First-principles data

When V2Co2Rh in P4/mbm is calculated with r2SCAN meta-GGA, the formation energy is -0.1 eV/atom.